Computed values

Crystal; Symmetry; System; Theory; Remark; Result
RhH(PF3)3(ads) → RhH(PF3)2(ads) + PF3(ads) on mixed-terminated (Al/Rh) RhAl(110); -; -; harmonic transition-state theory on rev-vdW-DF2; this method missed its lab check on barriers; "log10 of the rate constant of the forward reaction in s⁻¹ at 200 °C 5.0; log10 of the rate constant of the forward reaction in s⁻¹ at 300 °C 6.5; log10 of the rate constant of the forward reaction in s⁻¹ at 400 °C 7.5; log10(k_rev/s⁻¹) at 300 °C, per site at unit coverages 0.4"
NH2 adsorbed on bare monoclinic ZrO2(-111); -; coverage 0.75 per nm², intact; rev-vdW-DF2//r²SCAN+rVV10; not checked against measurements; E_ads (negative for stable adsorption) -1.24 eV
amorphous Ta2O5 surface bearing 4.7 OH groups per nm²; -; reaction O-H* + MoOF4 → O-MoOF3* + HF, 1.27 nm² cell, gas at 10 Pa; transition-state theory on rev-vdW-DF2//r²SCAN+rVV10; "not checked against measurements; one patch of a glass that a learned potential made; the slab has a lower form; with estimated vibrations"; "Ea for desorption of the gaseous product (Arrhenius, 250 °C) 0.61 eV; log10[k_des(product) (s⁻¹)] at 250 °C 11.5"
anatase TiO2 co-doped with 1 P on Ti and 1 N on O sites per 8 formula units; -; lowest arrangement found, stress-free, space group P1; r²SCAN+rVV10; not checked against measurements; "⟨Ti–X⟩ bond length 1.929 Å; shortest nearest-neighbour bond length at Ti sites 1.777 Å; effective coordination number of Ti 5.4; maximum titanium offset with respect to its site in the ideal structure 0.41 Å; ⟨P–X⟩ bond length 1.570 Å; shortest nearest-neighbour bond length at P sites 1.528 Å"
bare (100)-oriented silicon surface with asymmetric dimers in a primitive (2×2) pattern; -; "C atom (bonded to O and W; C-O 1.14 Å, C-W 2.06 Å; one of 3 alike) of intact adsorbed W(CO)6, coverage 0.85 per nm²"; PBEsol ΔSCF on r²SCAN+rVV10 geometries; "its lab check passed, but had no case like this; at best metastable, as a reacted form is lower; less sure, as electrons probably drifted into a level that the hole pulls down"; BE(C 1s) relative to E_vac of the surface prior to adsorption (single-line experimental calibration) 292.03 eV
gas-phase reaction AsEt → As + Et; -; -; CCSD(T)//PBE0-D3(BJ); -; bond dissociation enthalpy at 298 K 214.1 kJ/mol
formation of the NO⁻ fragment ion from gas-phase W(CO)2(NO)⁻ by neutral loss of W(CO)2; -; -; ωB97M-V//ωB97X-D3(BJ); "not checked against measurements; unsure, as CCSD(T) disagrees; a ground state's spin is unsure; spin-contaminated"; fragmentation energy at 0 K 4.68 eV
antipolar orthorhombic (Pbca) ZrO2 with Ba on 3.12% of the cation sites and compensating vacancies on 1.56% of the O sites; -; clamped to the polar phase's (001) plane at +2% biaxial strain, in its own lowest orientation, one quasi-random Zr31BaO63 cell; r²SCAN+rVV10; not checked against measurements; total energy relative to the ferroelectric orthorhombic (Pca2_1) film -26.8 meV per formula unit
bare RuAl (110) substrate; -; C atom (bonded to 2 Ru and 2 Al of the surface) of reacted CF (split into C (on Al and Ru) and F (on Al and Ru)), coverage 1.00 per nm²; r²SCAN ΔSCF on r²SCAN+rVV10 geometries; "not checked against measurements; other products may be lower"; "EB(C 1s) + Φ(adsorbate-free surface) − EB(C 1s of C bonded to 4 H in gas-phase CH4) -2.83 eV; initial-state C 1s binding energy shift (vs. C bound to 4 H in gaseous CH4, work function of the adsorbate-free surface added) 2.36 eV; C 1s binding-energy shift due to final-state effects, relative to carbon bonded to 4 hydrogen atoms in gaseous CH4, after adding the work function of the surface without adsorbates -5.19 eV"
NH adsorbed on Si-terminated CoSi2(111) precovered with 16.1 Si per nm²; -; 1.12 nm² cell; rev-vdW-DF2; -; "net charge of the adsorbed species by Bader analysis -1.50 e; Δφ on adsorption -0.27 eV; highest adsorbate normal-mode frequency (harmonic approximation) 3437 1/cm"
V_O near the a-HfO2/a-InGa3Zn2O8 interface; -; 2.0 Å into the amorphous HfO2 from interface 2, total charge +2, reaction: H in the O vacancy + H on a nearby anion → the vacancy + H2; r²SCAN + harmonic transition-state theory; "one path at one site in one model; the reactants have a lower arrangement; only H's modes are counted; no tunnelling; not checked against measurements"; "forward-rate isotope ratio, H over D, at T = 125 °C 3.2; forward-rate isotope ratio, H over D, at T = 400 °C 2.1"
alpha-quartz silica; -; Mg_Si-N_O associate, charge 0, spin 1/2, about C1 symmetry, nucleus: O with 2 Si at 1.62 to 1.64 Å, 2.71 Å from the atom with the most spin; DD-PBE0 on HSE06 geometries; -; "isotropic hyperfine parameter a for ¹⁷O -3.64 MHz; ¹⁷O axial hyperfine parameter b with A∥ = a + 2b -1.19 MHz; oxygen-17 quadrupole coupling constant (QCC) -6.01 MHz; net spin within the atom's Voronoi cell 0.005 electrons"
Pd6 cluster on Co(0001); -; lowest flat-lying form; RPBE; -; "shortest intracluster Pd–Pd distance 2.80 Å; minimum distance to surface Co atoms 2.51 Å; overall charge state of the cluster from Bader charge analysis -1.22 e; cluster net spin magnetic moment from Hirshfeld analysis 1.8 Bohr magnetons; adhesion energy relative to the free cluster frozen in its supported geometry (positive = bound) 11.73 eV"
the gas-phase reaction Bi(NEt2)3 → BiH(NEt2)2 + EtN=CHMe; -; -; ωB97M-V//PBE0-D3(BJ); not checked against measurements; "HTS − H_reactants at 298 K, single step 216.9 kJ/mol; single-step barrier height in Gibbs free energy at 298 K and 1 bar 219 kJ/mol; single-step barrier height in Gibbs free energy at 500 K and 1 bar 219 kJ/mol; single-step barrier height in Gibbs free energy at 700 K and 1 bar 218 kJ/mol"
wurtzite gallium nitride; P63mc; Rh_Ga defect, net spin 2 μB at charge 0 and 3 μB at charge -1; HISS; such values missed their lab check; "vertical emission energy for recombination of a conduction band electron with the defect in charge state 0 1.16 eV; vertical electron photoionization energy of the defect in charge state -1 2.62 eV; vertical emission energy for radiative hole capture at charge state -1 1.44 eV; optical ionization energy (vertical) for hole detrapping from charge 0 2.90 eV"
clean (110) surface of tungsten; -; "Mo(CO)6 adsorbed on a full inhibitor layer of bis(dimethylamino)dimethylsilane (bound by SiMe2(NMe2)2 → SiC4H12N* + C2H6N*; 1.3 per nm²), 1.48 nm² cell, gas at 10 Pa"; transition-state theory on rev-vdW-DF2//r²SCAN+rVV10; "not checked against measurements; it binds more strongly between the inhibitors; with estimated vibrations"; log10 of the equilibrium fractional coverage by the intact molecule at 250 °C, ignoring reactions -10.0
reaction Rh(C2H4)2(Cp)* + O* → Rh(cyclo[CCHCHCHCH])(C2H4)2* + OH* on Rh(111) precovered with 5.1 O per nm²; -; 1.57 nm² cell; rev-vdW-DF2; -; "stretched C-H bond length in the TS geometry (bond breaking) 1.35 Å; d(H–O) at the transition state for the incipient bond 1.35 Å; abs(ν_imag) at the TS, rigid slab 1235 1/cm; Bader charge on the adsorbate in the transition state (net) -0.26 e; ZPE correction to Ea,fwd -0.15 eV"
an O vacancy holding two H in amorphous In-Ga-Zn oxide (In:Ga:Zn = 1:1:4); -; -; r²SCAN; "a learned potential made the glass; not checked against measurements; the RPA puts such levels lower in energy"; "spread (1σ) of the +2/0 defect transition level over sites 0.23 eV; standard deviation among sites of the charge-state transition level (+2/0), after any energetically downhill hop in either charge state 0.24 eV"
amorphous HfO2 with 6.7 OH per nm²; -; full inhibitor layer of diethyl disulfide (bound by Et2S2 → Et2S2*), 1.19 nm² cell, 0.8 molecules per nm²; r²SCAN+rVV10; "one more molecule would fit; one patch of a glass that a learned potential made; this layer may not form"; "absolute energy of the slab's highest occupied level (vs. vacuum) -5.34 eV; E_CBM − E_vac of the slab -1.49 eV"
zinc-blende cadmium sulfide; -; Co_Cd defect, with the pure elements as reservoirs; r²SCAN with HSE06 band edges; not checked against measurements; "ΔHf (EF = E_VBM + Eg/2) 0.81 eV; stable charge state q at midgap EF 0.00 e"
one Nb atom on free-standing graphene with a divacancy whose 4 rim atoms each carry one H; -; -; RPBE on r²SCAN+rVV10 geometries; "not checked against measurements; a trap on the path costs more to leave; leaving the opening costs more"; penetration barrier through the sheet from the landing site 1.03 eV
clean (100) surface of TiN; -; "bis(cyclopentadienyl)ruthenium adsorbed on a full inhibitor layer of butylphosphonic acid (bound by BuPO3H2 → PC4H10O3* + ½ H2; 5.6 per nm²), 1.78 nm² cell"; r²SCAN+rVV10; its electronic state is in doubt; "min. d(H···H) between adsorbate and inhibitor 2.25 Å; precursor Ru height above the top non-hydrogen atom of the undisturbed layer 3.5 Å; Q_Bader(adsorbate) 0.01 e"
the gas-phase dissociative ionization e⁻ + BH2Et → BH2 + C2H5⁺ + 2 e⁻; -; -; PBE0-D3(BJ)//ωB97X-D3(BJ); not checked against measurements; thermodynamic threshold energy at 0 K 12.40 eV
4H-silicon carbide; P63mc; Hg_Si defect, on the hexagonal site of Si, net spin 3 μB at charge +1 and 2 μB at charge 0; DD-r²SCAN; such barriers missed their lab check, and real ones can be far lower; "ΔEb for hole capture, q = 0 (classical, from potential energy curves along the configuration coordinate) 0.21 eV; Marcus activation energy for hole capture by the defect in charge state 0 0.17 eV"
polar orthorhombic (Pca21) ZrO2 with Ti on 12.5% of the cation sites; -; stress-free, one quasi-random Zr28Ti4O64 cell, uniform polarization reversal through the tetragonal structure; r²SCAN; not checked against measurements; "energy barrier to polarisation reversal, ΔEb 33.8 meV per formula unit; energy of the polarization-reversed state with respect to the starting state, for a fixed dopant arrangement 5.6 meV per formula unit; Ps along c (ΔP/2) 46.9 μC/cm2"
(1,5-cyclooctadiene)(ethylcyclopentadienyl)iridium adsorbed on Ir(111), with a quarter layer of O in fcc hollows (2×2); -; coverage 0.98 per nm², intact; rev-vdW-DF2; -; shortest C_ads–Ir_surf bond distance 2.15 Å
aqueous reaction Si(OCH3)2(CH2CH2CH3)-OCH3 + OH⁻ (Si–O bond scission); -; 3 further explicit waters, etchant at 1 mol/L, associative path; LC-ωPBE-D3(BJ)/SMD//B3LYP-D4; this method missed its lab check; "ΔG‡(25 °C, largest rise from reactants or any earlier minimum) 88.2 kJ/mol; lg(k/s⁻¹) per bond from Eyring theory at 25 °C and c(etchant) = 1 mol/L -2.7"
zinc-blende AlP; F-43m; H on P's site, charge +2, H relaxed off the site, no free-carrier scattering, 1e20 defects/cm³; r²SCAN + T-matrix and Boltzmann transport; this method missed its lab check on dopants that give free carriers; "⟨τph-def⁻¹⟩ at 1 THz (mass difference only) 0.039 ns⁻¹; ⟨τph-def⁻¹⟩ at 1.5 THz (mass difference only) 0.20 ns⁻¹; ⟨τph-def⁻¹⟩ at 2 THz (mass difference only) 0.64 ns⁻¹; ⟨τph-def⁻¹⟩ at 3 THz (mass difference only) 3.6 ns⁻¹; ⟨τph-def⁻¹⟩ at 4 THz (mass difference only) 15 ns⁻¹; ⟨τph-def⁻¹⟩ at 6 THz (mass difference only) 56 ns⁻¹"
nickel monoaluminide; Pm-3m; Nb_Ni defect; r²SCAN + defect scattering theory; not checked against measurements; residual resistivity increase per at.% of defects, dilute limit 19.7 μΩ cm per at.%
the reaction CH3CCHC(CH2)O* → CH3CCHC(CH)O* + H* on Mo(321); -; -; harmonic transition-state theory on r²SCAN+rVV10//rev-vdW-DF2; the same calculation in rev-vdW-DF2 missed its lab check on barriers; "log10 of the rate constant of the forward reaction in s⁻¹ at 200 °C 5.7; log10 of the rate constant of the forward reaction in s⁻¹ at 300 °C 7.0; log10 of the rate constant of the forward reaction in s⁻¹ at 400 °C 7.9; log10(k_rev/s⁻¹) at 300 °C, per site at unit coverages 1.9"
reaction Al(C2H5)(Cp)* → Al(C2H5)* + (Cp)* on Al-terminated θ-CuAl2(001); -; -; optB88-vdW//rev-vdW-DF2; "the same calculation in rev-vdW-DF2 missed its lab check; a bond is so stretched that an adsorbate may be little more than its pieces; the saddle has no imaginary mode on a rigid slab"; forward activation barrier from the adsorbed reactant 0.02 eV
wurtzite GaN doped with Sc (16.7% of all cation sites), with the dopants restricted to alternating c-planes; -; stress-free, Ga40Sc8N48 cell; HSE; not checked against measurements; electromechanical coupling coefficient k_t² 3.4 %